Simulation summary

NiPt3Sb4Y4 in P-43m
functional: r2SCAN+rVV10
ΔHf: -1.26 eV atom⁻¹

Br3F3In2Rb2 in R3m
functional: PET-MAD-S 1.6 (machine-learned potential)
ΔHf: -2.08 eV atom⁻¹

Si2Zr3 in P4/mbm
functional: DFT (LDA)
remark: doubtful: it includes the strain energy of another functional's geometry
ΔHf: -0.95 eV atom⁻¹
measured: formation enthalpy -92 kcal/mol (tetragonal)

Pt4GeSi in C2/m
functional: PBE+rVV10L
remark: doubtful: it includes the strain energy of another functional's geometry
ΔHf: -0.54 eV atom⁻¹

lithium niobate in C2/m
functional: DFT (PBEsol)
ΔHf: -2.60 eV atom⁻¹
measured: LiNbO3 (R3c): formation enthalpy -1338 kJ/mol

Ga3As2N in Cmc21
functional: PET-OMat-S (machine-learned potential)
ΔHf: -0.28 eV atom⁻¹

S2Se2SnZr in Pm
functional: SCAN
remark: doubtful: it includes the strain energy of another functional's geometry
ΔHf: -0.96 eV atom⁻¹

As2GaIn2Sb in Imm2
functional: DFT (PBEsol)
ΔHf: -0.18 eV atom⁻¹

GaInS3 in R32
functional: PBE+D3
ΔHf: -0.63 eV atom⁻¹

tin dioxide in P3_221
functional: SevenNet-l3i5 (machine-learned potential)
ΔHf: -1.32 eV atom⁻¹
measured: SnO2 (P42/mnm): formation enthalpy -577.6 kJ/mol (298 K)

AgAl4Co in R-3m
functional: SevenNet-l3i5 (machine-learned potential)
ΔHf: -0.29 eV atom⁻¹

NiAl3 in R-3m
functional: SevenNet-0 (machine-learned potential)
ΔHf: -0.26 eV atom⁻¹
measured: NiAl3 (ε, Pnma): formation enthalpy -152 kJ/mol (298 K)

Ag5IO6 in R-3c
functional: PBE+D4
remark: doubtful: it includes the strain energy of another functional's geometry
ΔHf: -0.06 eV atom⁻¹

ordered InGa0.5Al0.5Se1.5S1.5 in P1
functional: DFT (PBE)
ΔHf: -0.58 eV atom⁻¹

Al3AsNP in P3m1
functional: PET-OMAD-S+D3(BJ) (machine-learned potential)
ΔHf: -0.48 eV atom⁻¹

Ge6HfNi7Zr3 in R-3m
functional: SevenNet-l3i5 (machine-learned potential)
ΔHf: -0.68 eV atom⁻¹